Calculated properties

compound, space group, system, method, remark, result
Si₂GeN₄, P2₁/m, "neutral V_Ge defect, 28-atom cell", DFT (PBEsol), -, calculated largest gap near E_F 2.785 eV; calculated energy gap between occupied and unoccupied states 0.000 eV
PbSn2SSe2, P3m1, "Bi substituting for Sn (next to 3 S and 3 Se), 25% Bi", DFT-LDA, doubtful, total magnetic moment per cell 0.000 μB; largest atomic spin magnetic moment 0.000 μB
Li₄In₃GaSe₈, R3m, -, MACE-MPA-0+D3(BJ) (machine-learned potential), -, Hill shear modulus 13.67 GPa; VRH Young's modulus 36.55 GPa; elastic modulus C11 63.76 GPa; elastic modulus C12 32.03 GPa; elastic modulus C13 21.05 GPa; elastic modulus C33 61.41 GPa
YGaO3, R32, -, DFT (PBEsol), -, static dielectric constant ε_0 18.9
Sn₃Ge₂SiN₈, Pm, "neutral Sn_Ge defect (site 1 of 2), 28-atom cell, from the pure elements", DFT (PBE), -, E_form 0.62 eV
Ga₂AlP₂As, P3m1, -, DFT (PBEsol), -, min. optical phonon freq. at Γ (imag. as negative) 66.50 cm⁻¹; mean electronic dielectric constant ε_∞ 10.48
MgHgZnTe3, P3m1, -, r2SCAN meta-GGA, -, bulk modulus B 42 GPa
MgZnSi₂O₆, R3, -, DFT (PBE), -, static dielectric constant ε_0 12.1
cristobalite-type BPO₄, -, "neutral V_P defect, 30-atom cell", DFT (PBEsol), -, mean outward NN displacement Δr around the defect -0.103 angstrom; maximum atomic displacement in the host lattice 0.311 angstrom
CoNiB₂(100), P2₁/m, 7.4 Å film, DFT (PBEsol), -, electronic density of states near the Fermi level (within about 0.2 eV) 0.700 states/eV per atom
GaAl₃PSbAs₂, Pm, -, r2SCAN meta-GGA, -, average electron effective mass 0.14 mₑ
BaCu2Ga, R-3m, "(11-20) surface, 4.3 Å film", SevenNet-l3i5 (machine-learned potential), -, E_surf 0.66 J/m2
Ga5AlAs6, R3, "neutral As vacancy (site 4 of 4), 24-atom cell", DFT (PBEsol), -, mean outward NN displacement Δr around the defect -0.320 angstrom; maximum atomic displacement in the host lattice 0.371 angstrom
Pb₂SSe(100), Pmmn, 4.3 Å film, PET-OMat-S (machine-learned potential), -, E_surf 0.18 J/m2
Mo₄S₃Se₅, P3m1, -, DFT-LDA, -, calculated largest gap near E_F 0.212 eV; calculated energy gap between occupied and unoccupied states 0.212 eV
Sn₂ZrGeSi₄O₁₆, Fmmm, -, MACE-MPA-0 (machine-learned potential), -, ΔE_f -2.28 eV atom⁻¹
CrMoCN(11-20), P-6m2, 6.9 Å film, r2SCAN meta-GGA, doubtful, E_vac − E_F 4.07 eV
RbPbI3, Pnma, "(010) surface, 9.5 Å film", PET-OMat-S (machine-learned potential), -, E_surf 0.11 J/m2
Cu₂InAlO₄, P-3m1, -, DFT-LDA, -, calculated direct band gap 1.385 eV
SnZn₃O₄, P3m1, -, DFT (PBEsol), -, a-axis length 3.280 angstrom; c lattice constant 11.37 angstrom; density 5.938 g/cm3; ⟨d_NN⟩ 2.008 angstrom; average distance from Sn to its 4 nearest neighbors 2.317 angstrom
AgPb₄O₄Cl, P4/n, -, DFT-LDA, -, calculated energy gap 2.00 eV
SnGe₅C₆, Cm, -, SCAN, doubtful: it includes the strain energy of another functional's geometry, ΔE_f 0.50 eV atom⁻¹
γ-Nb4N3, I4/mmm, "(100) surface, 4.4 Å film", DFT (PBEsol), -, ⟨d_NN⟩ 2.132 angstrom; slab thickness between the outermost nuclei 2.563 angstrom; min. internuclear distance 2.111 angstrom
L12 TaIr₃, Pm-3m, -, r2SCAN meta-GGA, -, electronic density of states near the Fermi level (within about 0.4 eV) 0.355 states/eV per atom
HfSi₂N₄, Pm, "Ga_Si defect (site 4 of 4), 25% Ga", mBJ, -, total magnetic moment per cell 1 μB; largest atomic spin magnetic moment 0.483 μB
double perovskite Ba₂ScTaO₆, -, -, DFT (PBEsol), -, static dielectric constant ε_0 39.3
MoB4, Immm, "neutral B vacancy, 25-atom cell, B-rich", PET-MAD-S 1.6 (machine-learned potential), -, E_form 2.26 eV
MnFe₂Co₂, Imm2, -, r2SCAN meta-GGA, -, electronic density of states near the Fermi level (within about 0.2 eV) 0.903 states/eV per atom; near-E_F spin polarization -51.31 %; largest atomic spin magnetic moment 2.988 μB
α-GeTe, R3m, "(11-20) surface, 4.2 Å film", r2SCAN meta-GGA, -, VBM depth below vacuum 4.76 eV
TiAl3O6, R3, -, DFT (PBEsol), -, largest atomic spin magnetic moment 0.664 μB
LuF3, P-3m1, "(10-10) surface, 13.4 Å film", HSE06@PBE, -, calculated direct band gap 9.706 eV
NiCu₂Al₃(10-10), P-3m1, 10.7 Å film, optB86b-vdW, -, electronic density of states near the Fermi level (within about 0.2 eV) 0.292 states/eV per atom